First-principles data

| Crystal | Space group | Case | Method | Remark | Result | measured |
|---|---|---|---|---|---|---|
| TiSn₂S₆ | P3̄m1 | (0001) biaxial strain, ε = -2.4% | PBE+D3(BJ) | - | hole effective mass mh* harmonically averaged over directions 0.225 m_0; energy relative to the unstrained structure 13.21 meV atom⁻¹; average in-plane stress (σxx + σyy)/2 (tensile > 0) -4.218 GPa | - |
| CdMg₃O₄ | P3m1 | sheared by +3.6% between the [0001] and [112̄0] axes | PBEsol+D3 | - | hole effective mass mh* harmonically averaged over directions 1.134 m_0 | - |
| TaNbV₂O₁₀ | Pm | (100) biaxial strain, ε = +0.5% | WC | - | hole effective mass mh* harmonically averaged over directions 3.944 m_0 | - |
| GaAlN₂ | P3m1 | uniaxial strain ∥ [0001]: +2%, transverse dimensions constant | PBE+D3(BJ) | - | hole effective mass mh* harmonically averaged over directions 0.588 m_0 | - |
| Sb₄S₃Se₃ | Pm | +1% [010] uniaxial strain | PBE+D3(BJ) | - | hole effective mass mh* harmonically averaged over directions 0.489 m_0; energy relative to the unstrained structure 0.524 meV atom⁻¹; σ_uniaxial (tensile > 0) 0.689 GPa | - |
| Li₂GeTeO₆ | R3 | (0001) biaxial strain, ε = +1% | LAK | - | hole effective mass mh* harmonically averaged over directions 2.269 m_0; energy relative to the unstrained structure 1.636 meV atom⁻¹; average in-plane stress (σxx + σyy)/2 (tensile > 0) 3.047 GPa | - |
| Sn₂WSiO₈ | R3m | - | WC | - | hole effective mass mh* harmonically averaged over directions 3.050 m_0 | - |
| scheelite-type AgTcO₄ | I4₁/a | +3% [001] uniaxial strain | r2SCAN+SOC | doubtful | hole effective mass mh* harmonically averaged over directions 2.335 m_0 | - |
| HfGeSi₂O₈ | Immm | using the HfSnSi₂O₈ cell parameters | r2SCAN | - | hole effective mass mh* harmonically averaged over directions 1.596 m_0 | - |
| CaGaSnH | P3m1 | - | r2SCAN | - | hole effective mass mh* harmonically averaged over directions 0.100 m_0 | - |
| TiO₂ | P6₂22 | (101̄0) biaxial strain, ε = -1% | GLLB-SC | doubtful | hole effective mass mh* harmonically averaged over directions 2.165 m_0 | unstrained TiO2 (anatase, I41/amd): hole mass = 0.8 m_e (298 K) |
| ZrHfO₄ | Pmmn | - | r2SCAN | doubtful | hole effective mass mh* harmonically averaged over directions 1.569 m_0 | - |
| LiTaO3 | Pm-3m | - | r2SCAN | doubtful | hole effective mass mh* harmonically averaged over directions 1.605 m_0 | - |
| W₃MoSe₈ | P6̄m2 | +1% [112̄0] uniaxial strain | rev-vdW-DF2 | - | hole effective mass mh* harmonically averaged over directions 0.931 m_0; energy relative to the unstrained structure 1.045 meV atom⁻¹; σ_uniaxial (tensile > 0) 1.700 GPa | - |
| ScInN₂ | C2 | - | LAK | - | hole effective mass mh* harmonically averaged over directions 0.755 m_0 | - |
| GeSiO₄ | F4̄3m | - | LDA | doubtful | hole effective mass mh* harmonically averaged over directions 1.905 m_0 | - |
| GaAlAs₂ | P3m1 | pressure: 1 GPa | PBE+D4 | - | hole effective mass mh* harmonically averaged over directions 0.150 m_0 | - |
| MgZnO2 | R3m | -1.2% biaxial strain in the (0001) plane | PBEsol+D3(BJ) | doubtful | hole effective mass mh* harmonically averaged over directions 0.738 m_0 | - |
| Ba₂InNbO₆ | P4/mmm | +3% equibiaxial strain in (001), other strain components zero | revPBE | doubtful | hole effective mass mh* harmonically averaged over directions 0.718 m_0 | - |
| GeSe₂ | P3₂21 | - | PBE+D3(BJ) | - | hole effective mass mh* harmonically averaged over directions 0.633 m_0 | - |
| anatase HfO₂ | I4₁/amd | - | PBEsol | doubtful | hole effective mass mh* harmonically averaged over directions 1.061 m_0 | - |
| half-Heusler ScPdSb | F-43m | - | PBEsol | doubtful: the gap is so narrow that the bands may be inverted | hole effective mass mh* harmonically averaged over directions 0.305 m_0 | - |
| cubic SrTiO3 | Pm-3m | +1% biaxial strain in the (001) plane | LDA | doubtful | hole effective mass mh* harmonically averaged over directions 1.184 m_0 | - |
| HfZr₃O₈ | C222 | - | PBEsol | doubtful | hole effective mass mh* harmonically averaged over directions 1.152 m_0 | - |